Calculations on ordered Ba₀.₅Sr₀.₅Cu₂ (#71) with GGA-PBEsol yield a Debye characteristic temperature from elastic data of 233.7 K.
With GGA-PBEsol, we obtain for Cu2 Mg1 Si1 Te4 (#121) a Debye characteristic temperature from elastic data of 221.4 K.
Calculations on As1 B4 Bi3 (#121) with GGA-PBEsol yield a Debye characteristic temperature from elastic data of 372.3 K.
With HSE, we obtain for As1 Ga3 In1 Sb3 (#160) a Debye characteristic temperature from elastic data of 255.3 K.
With GGA-PBEsol, we obtain for Mg1 Rh1 Zn1 (#38) a Debye characteristic temperature from elastic data of 381.9 K.
Calculations on Mg3CdO4 (Pmmm) with r²SCAN yield a Debye characteristic temperature from elastic data of 675.5 K.
Calculations on Ba2 Mg1 S4 Sr1 (#65) with GGA-PBEsol yield a Debye characteristic temperature from elastic data of 282.5 K.
Calculations on RbCdP (P4/nmm) with GGA-PBEsol yield a Debye characteristic temperature from elastic data of 212.3 K.
Calculations on MgZn4Se5 (I-4) with GGA-PBEsol yield a Debye characteristic temperature from elastic data of 263.4 K.
With PET-OMat-S (machine-learned potential), we obtain for As2 Ga1 In3 N2 (#35) a Debye characteristic temperature from elastic data of 273.4 K.
Calculations on lanthanum lutetium oxide (#187) with GGA-PBEsol yield a Debye characteristic temperature from elastic data of 313.8 K.
Calculations on MgSc2Sn (P4/mmm) with SG4 yield a Debye characteristic temperature from elastic data of 360.3 K.
Calculations on Ag1 Hf1 In1 Zn1 (#99) with GGA-PBEsol yield a Debye characteristic temperature from elastic data of 254.8 K.
Calculations on CuCoS2 (P21/m) with GGA-PBEsol yield a Debye characteristic temperature from elastic data of 353.6 K.
With DFT-LDA, we obtain for GaGeSb (P-3m1) a Debye characteristic temperature from elastic data of 276.8 K.
Calculations on As2 Cs1 Rb1 Zn2 (#164) with GGA-PBEsol yield a Debye characteristic temperature from elastic data of 236.0 K.